First-principles data

PBE0-D3(BJ)//ωB97X-D3(BJ) gives the gas-phase dissociative ionization e⁻ + B(iPr)Cl2 → B(iPr)Cl + Cl⁺ + 2 e⁻ (remark: not checked against measurements) a thermochemical threshold energy at 0 K of 18.12 eV.

PBE0-D3(BJ)//ωB97X-D3(BJ) predicts that the gas-phase dissociative ionization e⁻ + HfCl3(NEtMe) → HfCl2(NEtMe) + Cl⁺ + 2 e⁻ (remark: not checked against measurements) has a thermochemical threshold energy at 0 K of 18.25 eV.

B2GP-PLYP-D3(BJ)//ωB97X-D3(BJ) predicts that the gas-phase dissociative ionization e⁻ + SiBr3I → SiBr2I + Br⁺ + 2 e⁻ (remark: not checked against measurements) has a thermochemical threshold energy at 0 K of 15.32 eV.

CCSD(T)//ωB97X-D3(BJ) predicts that the gas-phase dissociative ionization e⁻ + SnMe2I2 → SnMeI2⁺ + CH3 + 2 e⁻ (remark: not checked against measurements) has a thermochemical threshold energy at 0 K of 10.04 eV.

r2SCAN-D4//ωB97X-D3(BJ) predicts that the gas-phase dissociative ionization e⁻ + ScBr2(NH2) → ScBr2 + NH2⁺ + 2 e⁻ (remark: not checked against measurements) has a thermochemical threshold energy at 0 K of 15.37 eV.

CCSD(T)//ωB97X-D3(BJ) predicts that the gas-phase dissociative ionization e⁻ + SiMe3I → SiMe2I⁺ + CH3 + 2 e⁻ (remark: not checked against measurements) has a thermochemical threshold energy at 0 K of 10.52 eV.

r2SCAN-D4//ωB97X-D3(BJ) predicts that the gas-phase electron-impact dissociative ionization e + WO2Cl → WOCl⁺ + O + 2e (remark: not checked against measurements) has a thermochemical threshold energy at 0 K of 15.80 eV.

PBE0-D3(BJ)//ωB97X-D3(BJ) predicts that Cl⁻ formation from gaseous CrOCl by electron-induced ion-pair dissociation, leaving CrO⁺ (remark: not checked against measurements) has a thermochemical threshold energy at 0 K of 8.96 eV.

B2GP-PLYP-D3(BJ)//ωB97X-D3(BJ) gives F⁻ formation from gaseous C2F5Br by electron-induced ion-pair dissociation, leaving CF3CFBr⁺ (parent molecule: bromopentafluoroethane) (remark: not checked against measurements) a thermochemical threshold energy at 0 K of 10.29 eV.

CCSD(T)//ωB97X-D3(BJ) predicts that the gas-phase dissociative ionization e⁻ + RhMe → Rh + CH3⁺ + 2 e⁻ (remark: not checked against measurements; a ground state's spin is unsure; an atom's spin-orbit lowering may be too small) has a thermochemical threshold energy at 0 K of 12.18 eV.

B2GP-PLYP-D3(BJ)//ωB97X-D3(BJ) gives the gas-phase dissociative electron attachment e⁻ + GeH2(iBu) → GeH2⁻ + iBu (remark: not checked against measurements) a thermochemical threshold energy at 0 K of 1.07 eV.

ωB97M-V//ωB97X-D3(BJ) predicts that the gas-phase dissociative ionization e⁻ + C6H5I → C6H4I⁺ (SMILES Ic1[c]cccc1) + H + 2 e⁻ (parent molecule: iodobenzene) has a thermochemical threshold energy at 0 K of 13.03 eV.

B2GP-PLYP-D3(BJ)//ωB97X-D3(BJ) predicts that the loss of O⁻ from GaOF on gas-phase electron attachment to leave neutral GaF (remark: not checked against measurements) has a thermochemical threshold energy at 0 K of 1.52 eV.

ωB97M-V//ωB97X-D3(BJ) predicts that the gas-phase electron-impact dissociative ionization e + AsF2Cl → AsF2⁺ + Cl + 2e (remark: not checked against measurements) has a thermochemical threshold energy at 0 K of 12.49 eV.

ωB97M-V//ωB97X-D3(BJ) predicts that the gas-phase dissociative electron attachment e⁻ + (CF3)2CO → CF3CO + CF3⁻ (parent molecule: hexafluoroacetone) (remark: not checked against measurements) has a thermochemical threshold energy at 0 K of 1.71 eV.

B2GP-PLYP-D3(BJ)//ωB97X-D3(BJ) gives the gas-phase dissociative electron attachment e⁻ + Te(iPr)Cl → TeCl + iPr⁻ (remark: not checked against measurements) a thermochemical threshold energy at 0 K of 2.45 eV.

PBE0-D3(BJ)//ωB97X-D3(BJ) gives the gas-phase dissociative electron attachment e⁻ + GeH(OMe)3 → Ge(OMe)3⁻ + H (remark: not checked against measurements) a thermochemical threshold energy at 0 K of 0.88 eV.

r2SCAN-D4//ωB97X-D3(BJ) gives the gas-phase dissociative electron attachment e⁻ + B(allyl)Me2 → BMe2 + allyl⁻ (remark: not checked against measurements) a thermochemical threshold energy at 0 K of 2.98 eV.

r2SCAN-D4//ωB97X-D3(BJ) gives the gas-phase dissociative electron attachment e⁻ + GeMe(NMe2) → GeMe⁻ + NMe2 (remark: not checked against measurements) a thermochemical threshold energy at 0 K of 2.17 eV.

B2GP-PLYP-D3(BJ)//ωB97X-D3(BJ) predicts that fragmentation of a free BrF molecule into atomic bromine and the F⁻ anion upon electron capture (remark: not checked against measurements) has a thermochemical threshold energy at 0 K of -0.96 eV.

CCSD(T)//ωB97X-D3(BJ) predicts that Br⁻ formation from gaseous SnBr2 by electron-induced ion-pair dissociation, leaving SnBr⁺ (remark: not checked against measurements) has a thermochemical threshold energy at 0 K of 7.13 eV.

B2GP-PLYP-D3(BJ)//ωB97X-D3(BJ) gives the gas-phase dissociative ionization e⁻ + HfF4(NHMe2) → HfF3(NHMe2)⁺ + F + 2 e⁻ (remark: not checked against measurements) a thermochemical threshold energy at 0 K of 12.50 eV.

B2GP-PLYP-D3(BJ)//ωB97X-D3(BJ) predicts that the gas-phase dissociative electron attachment e⁻ + MoOCl(OEt) → MoOCl + OEt⁻ (remark: not checked against measurements) has a thermochemical threshold energy at 0 K of 2.63 eV.

ωB97M-V//ωB97X-D3(BJ) gives fragmentation of a free SI molecule into atomic sulfur and the I⁻ anion upon electron capture (remark: not checked against measurements) a thermochemical threshold energy at 0 K of -0.77 eV.

CCSD(T)//ωB97X-D3(BJ) gives the gas-phase dissociative ionization e⁻ + c-C4H6F2 → C4H6F⁺ (SMILES F[C]1CCC1) + F + 2 e⁻ (parent molecule: 1,1-difluorocyclobutane) a thermochemical threshold energy at 0 K of 12.32 eV.

PBE0-D3(BJ)//ωB97X-D3(BJ) gives the loss of F⁻ from SiF2(NCO) on gas-phase electron attachment to leave neutral SiF(NCO) (remark: not checked against measurements) a thermochemical threshold energy at 0 K of 1.44 eV.

B2GP-PLYP-D3(BJ)//ωB97X-D3(BJ) gives the gas-phase dissociative electron attachment e⁻ + Ru(EtCp)(CO)2 → Ru(CO)2⁻ + EtCp (remark: not checked against measurements) a thermochemical threshold energy at 0 K of 2.84 eV.

PBE0-D3(BJ)//ωB97X-D3(BJ) predicts that the gas-phase dissociative electron attachment e⁻ + CoHF2 → CoF2⁻ + H (remark: not checked against measurements) has a thermochemical threshold energy at 0 K of -0.66 eV.

r2SCAN-D4//ωB97X-D3(BJ) gives the gas-phase electron-impact dissociative ionization e + WCl2Br3 → WCl2Br2⁺ + Br + 2e (remark: not checked against measurements) a thermochemical threshold energy at 0 K of 10.04 eV.

r2SCAN-D4//ωB97X-D3(BJ) predicts that the reaction BF(NH2)(g) + e⁻ → BF⁺(g) + NH2⁻(g) + e⁻ (remark: not checked against measurements) has a thermochemical threshold energy at 0 K of 13.80 eV.

B2GP-PLYP-D3(BJ)//ωB97X-D3(BJ) predicts that the gas-phase electron-impact dissociative ionization e + Fe(OH)2 → Fe(OH)⁺ + OH + 2e (remark: not checked against measurements) has a thermochemical threshold energy at 0 K of 12.16 eV.

r2SCAN-D4//ωB97X-D3(BJ) predicts that the reaction CClBr2I(g) + e⁻ → CClBr2⁻(g) + I(g) (remark: not checked against measurements) has a thermochemical threshold energy at 0 K of -0.73 eV.